Within r2SCAN+rVV10, a C atom (bonded to 2 H, N and C; one of 4 alike) of intact adsorbed Zr(NEtMe)4 on hydroxylated m-ZrO₂(1̄11) at a bridging OH coverage of 4.5 nm⁻² (coverage 0.75 × 10¹⁴ cm⁻²) (remark: a bond of the surface opens) is found to have a shortest C–H bond length of 1.09 Å, a largest bond length d(C–H) of 1.11 Å, a d(C–N) of 1.47 Å, a d(C–C) of 1.52 Å and a z − z(top heavy atom of the adsorbate-free surface) of 1.6 Å. Within r2SCAN+rVV10, a C atom (in C7H19N2Sn; bonded to 3 H and N; one of 4 alike) of the adsorbed product of the step O-H* + Sn(iPr)(NMe2)3 → O-Sn(iPr)(NMe2)2* + HNMe2 on hydroxylated wz-ZnO(0001) (5.6 μ-OH nm⁻²) (coverage 0.92 × 10¹⁴ cm⁻²) (remark: the slab has an unscreened polarization field; the product may have lower forms) is found to have a shortest C–H bond length of 1.09 Å, a largest bond length d(C–H) of 1.10 Å, a d(C–N) of 1.46 Å and a z − z(top heavy atom of the adsorbate-free surface) of 1.4 Å. A C atom (in C2H6N; bonded to 3 H and N; one of 2 alike) of the adsorbed product of the step Ta(NMe2)5 → Ta(NMe2)4* + NMe2* on bare (111)-oriented iridium surface (coverage 0.98 × 10¹⁴ cm⁻²) was studied in r2SCAN+rVV10 (remark: the product may have lower forms), where its shortest C–H bond length equals 1.09 Å, its largest bond length d(C–H) equals 1.11 Å, its d(C–N) equals 1.44 Å and its z − z(top heavy atom of the adsorbate-free surface) equals 2.8 Å. Within r2SCAN+rVV10, a C atom (bonded to 2 H and O, and to Si of the surface) of intact adsorbed HCHO on bare NiSi (010) substrate (Pnma axes, b < a, c) (coverage 0.89 × 10¹⁴ cm⁻²) (remark: the thin slab distorts; the surface is metastable, as it has a lower form) is found to have a shortest C–H bond length of 1.09 Å, a largest bond length d(C–H) of 1.10 Å, a d(C–O) of 1.44 Å, an adsorbate–substrate bond distance d(C–Si) of 1.95 Å and a z − z(top heavy atom of the adsorbate-free surface) of 1.7 Å. Within r2SCAN+rVV10, a C atom (in C2H5Al; bonded to 3 H and C) of reacted AlEt3 (split into C2H5Al (on Ga and N) and 2 × C2H5 (on Ga)) on pristine GaN(101̄0) (coverage 1.01 × 10¹⁴ cm⁻²) (remark: other products may be lower) is found to have a shortest C–H bond length of 1.09 Å, a largest bond length d(C–H) of 1.10 Å, a d(C–C) of 1.54 Å and a z − z(top heavy atom of the adsorbate-free surface) of 2.8 Å. Within r2SCAN+rVV10, a C atom (bonded to 3 H and N; one of 6 alike) of intact adsorbed SiH(NMe2)3 on pristine p(2×2)-reconstructed Ge(100) with buckled dimers (coverage 0.78 × 10¹⁴ cm⁻²) is found to have a shortest C–H bond length of 1.09 Å, a largest bond length d(C–H) of 1.10 Å, a d(C–N) of 1.45 Å and a z − z(top heavy atom of the adsorbate-free surface) of 4.6 Å. A C atom (in C9H24N3Zr; bonded to 3 H and N; one of 3 alike) of the adsorbed product of the step Zr(NEtMe)4 → Zr(NEtMe)3* + NEtMe* on pristine TiN(100) (coverage 0.86 × 10¹⁴ cm⁻²) was studied in r2SCAN+rVV10 (remark: the product may have lower forms), where its shortest C–H bond length equals 1.09 Å, its largest bond length d(C–H) equals 1.10 Å, its d(C–N) equals 1.46 Å and its z − z(top heavy atom of the adsorbate-free surface) equals 2.8 Å. A C atom (in C6H20N4Ta; bonded to 3 H and N; one of 6 alike) of the adsorbed product of the step O-Ta(NMe2)4* + NH3 → O-Ta(NH2)(NMe2)3* + HNMe2 (earlier: Ta(NMe2)5 binds at O-H and loses NMe2 as HNMe2) on OH-terminated α-cristobalite SiO₂(101) bearing 4.9 single Si–OH groups per square nanometer (coverage 0.61 × 10¹⁴ cm⁻²) was studied in r2SCAN+rVV10 (remark: the product may have lower forms), where its shortest C–H bond length equals 1.09 Å, its largest bond length d(C–H) equals 1.10 Å, its d(C–N) equals 1.45 Å and its z − z(top heavy atom of the adsorbate-free surface) equals 4.5 Å. Within r2SCAN+rVV10, a C atom (in C4H12O4Ti; bonded to 3 H and O; one of 4 alike) of reacted Ti(OMe)4 (turned into C4H12ClO4Ti (with Cl from the slab, on Si)) on Cl–Si(100)(2×1) with one Si–Cl bond per dimer atom (coverage 0.85 × 10¹⁴ cm⁻²) (remark: other products may be lower) is found to have a shortest C–H bond length of 1.09 Å, a largest bond length d(C–H) of 1.10 Å, a d(C–O) of 1.40 Å and a z − z(top heavy atom of the adsorbate-free surface) of 2.9 Å. Within r2SCAN+rVV10, a C atom (in C2H6Al; bonded to 3 H and Al) of the adsorbed product of the step AlMe3 → AlMe2* + Me* on bare Cu(110) (coverage 0.93 per nm²) (remark: the product may have lower forms) is found to have a shortest C–H bond length of 1.09 Å, a largest bond length d(C–H) of 1.10 Å, a d(C–Al) of 1.98 Å and a z − z(top heavy atom of the adsorbate-free surface) of 2.7 Å. A C atom (bonded to 3 H and N; C-N 1.46 Å; one of 2 alike) of intact adsorbed SiMe2(NMe2)2 on clean (001)-oriented monoclinic HfO₂ surface (coverage 0.95 × 10¹⁴ cm⁻²) was studied in r2SCAN+rVV10 (remark: the surface is metastable, as it has a lower form; a bond of the surface opens), where its shortest C–H bond length equals 1.09 Å, its largest bond length d(C–H) equals 1.10 Å and its z − z(top heavy atom of the adsorbate-free surface) equals 2.8 Å. A C atom (in a molecule with no bond to the surface; bonded to 3 H and C; one of 6 alike) of intact adsorbed Mo(NtBu)2(NMe2)2 on hydroxylated α-Al2O3(0001), with 15.3 bridging OH per nm² (coverage 0.73 per nm²) was studied in r2SCAN+rVV10, where its shortest C–H bond length equals 1.09 Å, its largest bond length d(C–H) equals 1.10 Å, its d(C–C) equals 1.54 Å and its z − z(top heavy atom of the adsorbate-free surface) equals 3.2 Å. Within r2SCAN+rVV10, a C atom (bonded to 3 H and N; one of 8 alike) of intact adsorbed Ti(NMe2)4 on bare (111)-oriented aluminum surface (coverage 0.91 × 10¹⁴ cm⁻²) (remark: partly dissociated, with a bond stretched by over 18%) is found to have a shortest C–H bond length of 1.09 Å, a largest bond length d(C–H) of 1.10 Å, a d(C–N) of 1.47 Å and a z − z(top heavy atom of the adsorbate-free surface) of 3.2 Å. Within r2SCAN+rVV10, a C atom (bonded to 3 H and C) of intact adsorbed HNEtMe on bare (110)-oriented molybdenum surface (coverage 0.89 × 10¹⁴ cm⁻²) is found to have a shortest C–H bond length of 1.09 Å, a largest bond length d(C–H) of 1.10 Å, a d(C–C) of 1.51 Å and a z − z(top heavy atom of the adsorbate-free surface) of 3.4 Å. Within r2SCAN+rVV10, a C atom (bonded to 2 H and C, and to 2 W of the surface) of intact adsorbed C2H4 on bare W(110) (coverage 0.88 per nm²) is found to have a shortest C–H bond length of 1.09 Å, a largest bond length d(C–H) of 1.13 Å, a d(C–C) of 1.51 Å, a min. C-W bond length (to surface) of 2.17 Å, a d_max(C–W) to the surface of 2.47 Å and a z − z(top heavy atom of the adsorbate-free surface) of 1.9 Å. A C atom (in C4H10AlO; bonded to 3 H and C, and to Cu of the surface) of reacted AlMe2(OiPr) (split into C4H10AlO (on Cu and O) and CH3 (on O)) on pristine Cu₂O(111) (coverage 0.81 × 10¹⁴ cm⁻²) was studied in r2SCAN+rVV10 (remark: another termination may be more stable; the surface is metastable, as it has a lower form; includes a rearrangement of the slab; other products may be lower), where its shortest C–H bond length equals 1.09 Å, its largest bond length d(C–H) equals 1.12 Å, its d(C–C) equals 1.54 Å, its adsorbate–substrate bond distance d(C–Cu) equals 2.20 Å and its z − z(top heavy atom of the adsorbate-free surface) equals 1.6 Å.